DFT results

With r²SCAN+SOC, we obtain for Si substituting for Al in ZrNbAlC [P-3m1] (1 in 8) a DOS near E_F (about ±0.4 eV) of 0.363 states/eV per atom. With DFT (LDA), we obtain for arsenic substituting for antimony (site 3 of 7) in In2Ga5Sb7 [#8] (1 out of 21) (remark: doubtful: it includes the strain energy of another functional's geometry) a ΔE_sub of -0.36 eV.